{"formula": "wurtzite ZnO", "sg": "P63mc", "case": "Zn-site Mn (Mn_{Zn}), charge +1, spin 2, about Cs symmetry, nucleus: O with 1 Mn at 1.94 Å and 3 Zn at 2.00 to 2.02 Å, 1.94 Å from the atom with the most spin", "xc": "HSE06", "principal ¹⁷O hyperfine value (smallest in size) [MHz]": -6.24, "principal ¹⁷O hyperfine value (middle in size) [MHz]": -10.6, "principal ¹⁷O hyperfine value (largest in size) [MHz]": -13.1, "core-polarization part of the isotropic ¹⁷O hyperfine coupling [MHz]": 1.96}
{"formula": "the gas-phase dissociative ionization e⁻ + YCl2(OMe) → YCl2 + OCH3⁺ (rearranged) + 2 e⁻", "xc": "ωB97M-V//ωB97X-D3(BJ)", "remark": "not checked against measurements", "thermochemical threshold energy at 0 K [eV]": 12.23}
{"formula": "an extra H atom in amorphous Ta2N", "case": "in one cell, at the highest saddle of the easiest endless path, with nearby atoms Ta 2.04, Ta 2.05, N 2.09, N 2.14, Ta 2.22, Ta 2.27, Ta 2.46 Å away, without zero-point energy", "xc": "PBEsol on rescaled r²SCAN geometries", "remark": "not checked against measurements; for H in metallic glasses such barriers are mostly above the measured ones; a learned potential made the glass", "activation energy of permeation (per atom, from H2 gas) [eV]": 0.21, "activation energy of diffusion [eV]": 0.77}
{"formula": "gaseous IrF3", "case": "10 Pa partial pressure, N2 buffer gas at 100 Pa", "xc": "unimolecular rate theory on ωB97M(2)//PBE0-D3(BJ)", "remark": "the same calculation in ωB97M-V missed its lab check on main-group rates", "log10 of an upper bound on the total one-step unimolecular decomposition rate in s⁻¹ (100 °C)": -28.7, "log10 of an upper bound on the total one-step unimolecular decomposition rate in s⁻¹ (200 °C)": -20.1, "log10 of an upper bound on the total one-step unimolecular decomposition rate in s⁻¹ (300 °C)": -14.6, "log10 of an upper bound on the total one-step unimolecular decomposition rate in s⁻¹ (400 °C)": -10.8}
{"formula": "one Mo atom adsorbed on 4% biaxially tensile-strained free-standing monolayer h-BN with a single B vacancy", "xc": "r²SCAN+rVV10", "remark": "this method missed its lab check", "binding energy (at its deepest site, against the free atom, positive if bound) [eV]": 9.47, "energy relative to the free atom (at the transition state for passing through) [eV]": -8.38, "energy relative to bulk Mo (at its deepest site) [eV]": -3.48, "energy relative to bulk Mo (at the transition state for passing through) [eV]": -2.39, "energy relative to an adatom on the pristine sheet (at its deepest site) [eV]": -9.20, "energy relative to an adatom on the pristine sheet (at the transition state for passing through) [eV]": -8.11}
{"formula": "gaseous ZnEt(OtBu)", "case": "name: (tert-butoxo)(ethyl)zinc", "xc": "ωB97X-D3(BJ)", "Hirshfeld charge on the Zn atom [e]": 0.53, "Hirshfeld charge on the ethyl ligand [e]": -0.20, "Hirshfeld charge on the tert-butoxo ligand [e]": -0.33}
{"formula": "isolated neutral Cu–Kr atom pair", "case": "lowest-energy state found, with respect to the isolated atoms", "xc": "scalar-relativistic PBE0", "remark": "not checked against measurements", "interaction energy (0.25 Å apart) [eV]": 10604.6, "interaction energy (0.3 Å apart) [eV]": 6963.6, "interaction energy (0.35 Å apart) [eV]": 4604.5, "interaction energy (0.4 Å apart) [eV]": 3184.9, "interaction energy (0.45 Å apart) [eV]": 2290.4, "interaction energy (0.5 Å apart) [eV]": 1670.6}
{"formula": "silicon oxidation by aqueous H2O2 in the cluster approximation (Si-Si bond of Si(SiH3)(OH)F-SiH3)", "case": "3 additional explicit water molecules, 1 M etchant, stepwise oxidation", "xc": "DLPNO-CCSD(T)/CBS//B3LYP-D4 plus ωB97M-V/SMD solvation", "remark": "this method missed its lab check; the change with temperature is unreliable", "log10 of the Eyring rate per bond in s⁻¹ (80 °C, 1 mol/L of etchant)": -2.3}
{"formula": "OH- and H-passivated Si(100)-2×1 (one of each per dimer, OH lining one side of the row and H the other)", "case": "N atom (in C6H16HfN2; bonded to 2 C and Hf; one of 2 alike) of the adsorbed product of the step O-H* + O-Hf(NEtMe)3* → (O)2Hf(NEtMe)2* + HNEtMe (earlier: Hf(NEtMe)4 binds at O-H and loses NEtMe as HNEtMe), 0.85 nm⁻² coverage", "xc": "r²SCAN ΔSCF on r²SCAN+rVV10 geometries", "remark": "not checked against measurements; the product may have lower forms", "core-level N 1s binding-energy shift (relative to N bonded to 2 C and Hf in gaseous Hf(NEtMe)4) [eV]": -0.46, "initial-state part of the N 1s shift (relative to N bonded to 2 C and Hf in gaseous Hf(NEtMe)4) [eV]": 0.51, "final-state (screening) part of the N 1s shift (relative to N bonded to 2 C and Hf in gaseous Hf(NEtMe)4) [eV]": -0.97}
{"formula": "bare TiN(100)", "case": "MoO2Br2 adsorbed on a full inhibitor layer of bis(dimethylamino)dimethylsilane (bound by SiMe2(NMe2)2 → SiC4H12N* + C2H6N*; 1.1 per nm²), 1.78 nm² cell, gas at 10 Pa", "xc": "transition-state theory on rev-vdW-DF2//r²SCAN+rVV10", "remark": "not checked against measurements; with estimated vibrations", "log10 of the equilibrium fractional coverage by the intact molecule, ignoring reactions (400 °C)": 0.0}
{"formula": "amorphous InZnO_x (In/Zn = 1/5)", "case": "Zn atom (bonded to 3 O at 1.91 to 1.97 Å), non-defective cell, melt-quench realization 2", "xc": "r²SCAN", "remark": "such values missed their lab check; a learned potential made the glass", "quadrupole coupling C_Q of ⁶⁷Zn [MHz]": 44.6, "field-gradient asymmetry η": 0.38}
{"formula": "atomic N adsorbed on hydroxylated monoclinic HfO2(-111), with 2.3 terminal OH, 2.3 bridging OH and 2.3 H2O per nm²", "case": "adsorbate density 0.76 nm^-2", "xc": "r²SCAN+rVV10", "remark": "at best metastable, as a reacted form is lower in r2SCAN+rVV10; a bond of the surface opens", "net Bader charge on the adsorbate [e]": -0.58, "vacuum level shift on adsorption [eV]": 0.17, "magnitude of the adsorbate's Hirshfeld spin moment [μB]": 0.53}